Computed values

compound & space group & case & measured & theory & total magnetic moment per atom [μB per atom] \\
\hline
CoCl2 & P-3m1 & - & - & GGA-PBEsol & 1.0 \\
MnTe & R-3m & - & - & PBEsol+U & 0.0 \\
B2 FeCo & Pm-3m & - & saturation moment per atom 2.5 μB (0 K) & SCAN & 2.4 \\
VOCl & Pmmn & (001) in-plane biaxial strain of -2.4%, no out-of-plane cell relaxation & - & vdW-DF2 & 0.7 \\
VCl2 & C2/m & +3% shear strain between [010] and [001] & - & PBE+D3(BJ) & 0.0 \\
CoSe & P63/mmc & keeping the TiSe lattice & - & revPBE & 0.7 \\
CrGe9O20 & C2/m & - & - & PBE+U & 0.1 \\
MoVSSe3 & P3m1 & +2% (0001) biaxial strain & - & GGA-PBEsol & 0.1 \\
Pd2V4O9F2 & C2/m & - & - & PBE+U & 0.2 \\
BiFeO3 & R3c & +2% (10-10) biaxial strain & BiFeO3 (perovskite): saturation moment per atom 0.01 μB (in a saturating field, 5 K, weak ferromagnetism of canted antiferromagnet, epitaxial film, SQUID magnetometry) & WC & 0.6 \\
PtCo3Ge2Si2 & Amm2 & - & - & GGA-PBEsol & 0.2 \\
LiNi5F12 & Cmmm & - & - & PBE+U & 0.5 \\